Formula & Space group & Theory & Result \\
\hline
Ca3Pd2Pt & P4/mmm, #123 & r²SCAN & ε2 at 3 eV excluding the intraband (Drude) term 5.2; ε2 at 5 eV excluding the intraband (Drude) term 3.5 \\
Co2Cu & P-3m1, #164 & r²SCAN & ε2 at 3 eV excluding the intraband (Drude) term 14; ε2 at 5 eV excluding the intraband (Drude) term 4.8 \\
La2PtSi & P21/m & r²SCAN & ε2 at 0.5 eV excluding the intraband (Drude) term 48; ε2 at 0.75 eV excluding the intraband (Drude) term 38; ε2 at 1 eV excluding the intraband (Drude) term 29; ε2 at 1.25 eV excluding the intraband (Drude) term 21; ε2 at 1.5 eV excluding the intraband (Drude) term 20; ε2 at 2 eV excluding the intraband (Drude) term 15 \\
Y2AgGe2 & P4/mbm, #127 & r²SCAN & ε2 at 3 eV excluding the intraband (Drude) term 15; ε2 at 5 eV excluding the intraband (Drude) term 9.3 \\
La2Ru3IrGe4 & P-4m2, #115 & r²SCAN & ε2 at 3 eV excluding the intraband (Drude) term 12; ε2 at 5 eV excluding the intraband (Drude) term 10 \\
Zr8Co2C & C2/m, #12 & r²SCAN & ε2 at 3 eV excluding the intraband (Drude) term 15; ε2 at 5 eV excluding the intraband (Drude) term 9.0 \\
Ba5Sr2In5 & R-3m, #166 & r²SCAN & ε2 at 3 eV excluding the intraband (Drude) term 6.5; ε2 at 5 eV excluding the intraband (Drude) term 3.2 \\
RhAgZn2 & P4/mmm, #123 & r²SCAN & ε2 at 0.5 eV excluding the intraband (Drude) term 15; ε2 at 0.75 eV excluding the intraband (Drude) term 12; ε2 at 1 eV excluding the intraband (Drude) term 13; ε2 at 1.25 eV excluding the intraband (Drude) term 17; ε2 at 1.5 eV excluding the intraband (Drude) term 17; ε2 at 2 eV excluding the intraband (Drude) term 17 \\